Computed values

When ordered In₀.₂Ga₀.₆Al₀.₂As₀.₄Sb₀.₆ [Cm, no. 8] (at 3 GPa) is calculated with DFT-HSE06, the lowest zone-centre optic mode frequency (negative when imaginary) is 40.59 cm-1.

We ran DFT-PBEsol on Pb₃Zn₂Se₅ [C2/m, no. 12] and found that its lowest zone-centre optic mode frequency (negative when imaginary) is 20.23 cm-1.

We ran DFT-r2SCAN on CuAgHgSnSe₂Te₂ [C2, no. 5] (+0.8% biaxial strain in the (010) plane) and found that its lowest zone-centre optic mode frequency (negative when imaginary) is 20.60 cm-1.

We ran DFT-PBEsol on CaSF [C2/m, no. 12] (on the lattice of BaSF) and found that its lowest zone-centre optic mode frequency (negative when imaginary) is -73.89 cm-1.

We ran DFT (LDA) on Cu₂ZrBi₂ [P3̄m1, no. 164] and found that its lowest zone-centre optic mode frequency (negative when imaginary) is 58.56 cm-1.

We ran optB88-vdW on marcasite-type RuN₂ (at 9 GPa) and found that its lowest zone-centre optic mode frequency (negative when imaginary) is 187.9 cm-1.

We ran DFT-r2SCAN on Cd3Zn5S5Se3 [P3m1] (on the lattice of Mg3Zn5S5Se3) and found that its lowest zone-centre optic mode frequency (negative when imaginary) is 21.62 cm-1, its direction-averaged optical dielectric constant is 5.808 and its static refractive index n(0) averaged over directions is 2.410.

We ran DFT-PBEsol on Mg3Cu2In [P4/mmm] (+1.5% biaxial strain in the (001) plane) and found that its lowest zone-centre optic mode frequency (negative when imaginary) is 63.41 cm-1.

When V4CrNi [P4/mmm] is calculated with DFT-PBEsol, the lowest zone-centre optic mode frequency (negative when imaginary) is 108.3 cm-1.

We ran DFT-r2SCAN on Sr₂AgO₄ [I4/mmm, no. 139] and found that its lowest zone-centre optic mode frequency (negative when imaginary) is 92.13 cm-1.

We ran DFT-HSE06 on Ca₃PtO₄ [I4/mmm, no. 139] and found that its lowest zone-centre optic mode frequency (negative when imaginary) is -179.1 cm-1.

We ran DFT-HSE06 on SrLaAg2Sb2 [P-3m1] (on the lattice of SrLaPd2Sb2) and found that its lowest zone-centre optic mode frequency (negative when imaginary) is 54.01 cm-1.